Simulation summary

compound; system; method; remark; change in specific resistance relative to the clean grain boundary [fΩ m²]; Sharvin-corrected specific resistance [fΩ m²]; mean reflection coefficient for electrons [%]; ballistic Landauer conductance per unit area [×10¹⁵ S/m²]
Ag solute at the fcc Ir Σ3 (112)[1-10] STGB; substitutional solute on the Ir site, 5.52 atoms nm⁻²; PBEsol + Landauer transport; "the same calculation in r2SCAN missed its lab check on pure metals' clean boundaries; may not be converged"; 0.2; 0.762; 60.6; 0.7946